Computed values

When chloroaniline (P21/m) is calculated with PET-OMat-S+D3(BJ) (machine-learned potential), the heat of formation is -0.12 eV/atom.
We ran SCAN on Ga2B4N5P (P3m1) (remark: doubtful: it includes the strain energy of another functional's geometry) and found that its heat of formation is -0.50 eV/atom.
We ran RPA@r2SCAN on SnGeIn2O5 (P3m1) and found that its heat of formation is -1.18 eV/atom.
We ran MACE-MPA-0 (machine-learned potential) on Sn4Zn4Te3Se5 (Cm) (remark: doubtful: it includes the strain energy of another functional's geometry) and found that its heat of formation is -0.41 eV/atom.
We ran PET-OMat-S (machine-learned potential) on Sn3NiCu2 (Cmmm) and found that its heat of formation is -0.05 eV/atom.
When Zn2LaSrSi2 (P-3m1) is calculated with DFT-HSE06 (remark: doubtful: it includes the strain energy of another functional's geometry), the heat of formation is -0.58 eV/atom.
When Zn4Ag5Ta (P4/mmm) is calculated with PET-OMat-S (machine-learned potential), the heat of formation is 0.03 eV/atom.
We ran DFT-PBEsol on In2Sr4N (I41/amd) and found that its heat of formation is -0.56 eV/atom.
When AlInZn3S6 (R3) is calculated with DFT-HSE06, the heat of formation is -0.92 eV/atom.
We ran optB88-vdW on PbMnSb2O8 (Cmmm) (remark: doubtful: it includes the strain energy of another functional's geometry) and found that its heat of formation is -1.41 eV/atom.
When Na4AgCl5 (Immm) is calculated with DFT-r2SCAN, the heat of formation is -1.80 eV/atom.
We ran DFT-HSE06 on Hg6Sr2RaAs6 (P-31m) (remark: doubtful: it includes the strain energy of another functional's geometry) and found that its heat of formation is -0.50 eV/atom.